Computed values

## NiZn2 in #123
r²SCAN results
plasma frequency: 6.77 eV
r.m.s. Fermi speed: 8.95 ×10⁵ m/s
ρ0 × λ: 9.96 ×10⁻¹⁶ Ω m²
minimum unscreened plasma frequency: 5.49 eV
largest principal plasma frequency: 7.33 eV
ρλ along the most favorable axis: 8.50 ×10⁻¹⁶ Ω m²

## AgPt2Sr5 in #140
r²SCAN results
plasma frequency: 2.40 eV
r.m.s. Fermi speed: 3.31 ×10⁵ m/s
ρ0 × λ: 30.5 ×10⁻¹⁶ Ω m²
minimum unscreened plasma frequency: 2.19 eV
largest principal plasma frequency: 2.78 eV
ρλ along the most favorable axis: 22.9 ×10⁻¹⁶ Ω m²

## Cu6GaZn5 in #65
r²SCAN results
plasma frequency: 8.79 eV
r.m.s. Fermi speed: 13.1 ×10⁵ m/s
ρ0 × λ: 8.45 ×10⁻¹⁶ Ω m²
minimum unscreened plasma frequency: 8.63 eV
largest principal plasma frequency: 9.08 eV
ρλ along the most favorable axis: 7.86 ×10⁻¹⁶ Ω m²

## GeSi2Ta5 in #140
r²SCAN results
plasma frequency: 3.99 eV
r.m.s. Fermi speed: 5.21 ×10⁵ m/s
ρ0 × λ: 16.9 ×10⁻¹⁶ Ω m²
minimum unscreened plasma frequency: 3.92 eV
largest principal plasma frequency: 4.12 eV
ρλ along the most favorable axis: 16.0 ×10⁻¹⁶ Ω m²

## ZrTi3C2S2 in P3m1
r²SCAN results
plasma frequency: 2.70 eV
r.m.s. Fermi speed: 4.33 ×10⁵ m/s
ρ0 × λ: 32.0 ×10⁻¹⁶ Ω m²
minimum unscreened plasma frequency: 2.17 eV
largest principal plasma frequency: 2.93 eV
ρλ along the most favorable axis: 27.3 ×10⁻¹⁶ Ω m²

## Bi4PdPt2 in #12
r2SCAN+rVV10 results
plasma frequency: 5.18 eV
r.m.s. Fermi speed: 7.28 ×10⁵ m/s
ρ0 × λ: 14.1 ×10⁻¹⁶ Ω m²
minimum unscreened plasma frequency: 4.15 eV
largest principal plasma frequency: 5.88 eV
ρλ along the most favorable axis: 11.1 ×10⁻¹⁶ Ω m²

## EuMoO4 in I41/a
r²SCAN results
plasma frequency: 0.37 eV
r.m.s. Fermi speed: 0.71 ×10⁵ m/s
ρ0 × λ: 337 ×10⁻¹⁶ Ω m²
minimum unscreened plasma frequency: 0.25 eV
largest principal plasma frequency: 0.42 eV
ρλ along the most favorable axis: 270 ×10⁻¹⁶ Ω m²

## La2Se4Y3 in #71
r2SCAN+rVV10 results
plasma frequency: 3.51 eV
r.m.s. Fermi speed: 4.63 ×10⁵ m/s
ρ0 × λ: 20.2 ×10⁻¹⁶ Ω m²
minimum unscreened plasma frequency: 2.93 eV
largest principal plasma frequency: 3.78 eV
ρλ along the most favorable axis: 16.9 ×10⁻¹⁶ Ω m²

## BaGa3Sr in #63
r²SCAN results
plasma frequency: 2.17 eV
r.m.s. Fermi speed: 2.68 ×10⁵ m/s
ρ0 × λ: 31.1 ×10⁻¹⁶ Ω m²
minimum unscreened plasma frequency: 0.83 eV
largest principal plasma frequency: 3.03 eV
ρλ along the most favorable axis: 17.2 ×10⁻¹⁶ Ω m²

## Ir3Sc2Zr in #123
r²SCAN results
plasma frequency: 4.94 eV
r.m.s. Fermi speed: 6.32 ×10⁵ m/s
ρ0 × λ: 13.7 ×10⁻¹⁶ Ω m²
minimum unscreened plasma frequency: 3.22 eV
largest principal plasma frequency: 7.25 eV
ρλ along the most favorable axis: 7.05 ×10⁻¹⁶ Ω m²

## PS3Sc4 in #139
r²SCAN results
plasma frequency: 5.05 eV
r.m.s. Fermi speed: 6.65 ×10⁵ m/s
ρ0 × λ: 13.5 ×10⁻¹⁶ Ω m²
minimum unscreened plasma frequency: 3.20 eV
largest principal plasma frequency: 5.75 eV
ρλ along the most favorable axis: 10.5 ×10⁻¹⁶ Ω m²

## AgZn2Ga in Imm2
r²SCAN results
plasma frequency: 7.96 eV
r.m.s. Fermi speed: 11.5 ×10⁵ m/s
ρ0 × λ: 9.71 ×10⁻¹⁶ Ω m²
minimum unscreened plasma frequency: 7.53 eV
largest principal plasma frequency: 8.75 eV
ρλ along the most favorable axis: 8.18 ×10⁻¹⁶ Ω m²

## CaSb2 in #11
r2SCAN+rVV10 results
plasma frequency: 2.39 eV
r.m.s. Fermi speed: 5.56 ×10⁵ m/s
ρ0 × λ: 52.8 ×10⁻¹⁶ Ω m²
minimum unscreened plasma frequency: 1.36 eV
largest principal plasma frequency: 2.78 eV
ρλ along the most favorable axis: 40.4 ×10⁻¹⁶ Ω m²

## BaHf4S8 in #166
r2SCAN+rVV10 results
plasma frequency: 2.88 eV
r.m.s. Fermi speed: 5.08 ×10⁵ m/s
ρ0 × λ: 30.8 ×10⁻¹⁶ Ω m²
minimum unscreened plasma frequency: 0.76 eV
largest principal plasma frequency: 3.49 eV
ρλ along the most favorable axis: 21.1 ×10⁻¹⁶ Ω m²

## Au4Mg2Sn in #12
r²SCAN results
plasma frequency: 5.85 eV
r.m.s. Fermi speed: 9.85 ×10⁵ m/s
ρ0 × λ: 14.7 ×10⁻¹⁶ Ω m²
minimum unscreened plasma frequency: 5.32 eV
largest principal plasma frequency: 6.12 eV
ρλ along the most favorable axis: 13.4 ×10⁻¹⁶ Ω m²

## ScY2Zn6 in #191
r²SCAN results
plasma frequency: 5.08 eV
r.m.s. Fermi speed: 5.92 ×10⁵ m/s
ρ0 × λ: 12.0 ×10⁻¹⁶ Ω m²
minimum unscreened plasma frequency: 4.33 eV
largest principal plasma frequency: 6.32 eV
ρλ along the most favorable axis: 7.48 ×10⁻¹⁶ Ω m²

## Ca8Ga2Al in C2/m
r²SCAN results
plasma frequency: 1.63 eV
r.m.s. Fermi speed: 3.39 ×10⁵ m/s
ρ0 × λ: 65.7 ×10⁻¹⁶ Ω m²
minimum unscreened plasma frequency: 1.04 eV
largest principal plasma frequency: 2.12 eV
ρλ along the most favorable axis: 39.9 ×10⁻¹⁶ Ω m²

## Au2Ca3In in #123
r²SCAN results
plasma frequency: 5.63 eV
r.m.s. Fermi speed: 7.53 ×10⁵ m/s
ρ0 × λ: 13.2 ×10⁻¹⁶ Ω m²
minimum unscreened plasma frequency: 4.48 eV
largest principal plasma frequency: 6.13 eV
ρλ along the most favorable axis: 11.1 ×10⁻¹⁶ Ω m²

## Ga2MgPt4Zn in #166
r²SCAN results
plasma frequency: 6.89 eV
r.m.s. Fermi speed: 8.08 ×10⁵ m/s
ρ0 × λ: 8.94 ×10⁻¹⁶ Ω m²
minimum unscreened plasma frequency: 5.82 eV
largest principal plasma frequency: 7.36 eV
ρλ along the most favorable axis: 8.05 ×10⁻¹⁶ Ω m²

## Mg4Pd4Si3 in C2/c
r²SCAN results
plasma frequency: 3.29 eV
r.m.s. Fermi speed: 5.51 ×10⁵ m/s
ρ0 × λ: 27.5 ×10⁻¹⁶ Ω m²
minimum unscreened plasma frequency: 2.78 eV
largest principal plasma frequency: 3.69 eV
ρλ along the most favorable axis: 22.5 ×10⁻¹⁶ Ω m²

## NiPt2Zn3 in #123
r²SCAN results
plasma frequency: 6.66 eV
r.m.s. Fermi speed: 9.81 ×10⁵ m/s
ρ0 × λ: 11.4 ×10⁻¹⁶ Ω m²
minimum unscreened plasma frequency: 6.24 eV
largest principal plasma frequency: 7.42 eV
ρλ along the most favorable axis: 9.52 ×10⁻¹⁶ Ω m²

## Au12Pd3Pt in #123
r²SCAN results
plasma frequency: 6.83 eV
r.m.s. Fermi speed: 9.63 ×10⁵ m/s
ρ0 × λ: 10.6 ×10⁻¹⁶ Ω m²
minimum unscreened plasma frequency: 6.80 eV
largest principal plasma frequency: 6.87 eV
ρλ along the most favorable axis: 10.4 ×10⁻¹⁶ Ω m²

## Mo7Ti in #166
r²SCAN results
plasma frequency: 6.19 eV
r.m.s. Fermi speed: 7.20 ×10⁵ m/s
ρ0 × λ: 10.0 ×10⁻¹⁶ Ω m²
minimum unscreened plasma frequency: 6.08 eV
largest principal plasma frequency: 6.40 eV
ρλ along the most favorable axis: 9.37 ×10⁻¹⁶ Ω m²

## Cu3F12Rb2Zn in #166
r²SCAN results
plasma frequency: 1.19 eV
r.m.s. Fermi speed: 1.64 ×10⁵ m/s
ρ0 × λ: 73.7 ×10⁻¹⁶ Ω m²
minimum unscreened plasma frequency: 0.10 eV
largest principal plasma frequency: 1.46 eV
ρλ along the most favorable axis: 49.4 ×10⁻¹⁶ Ω m²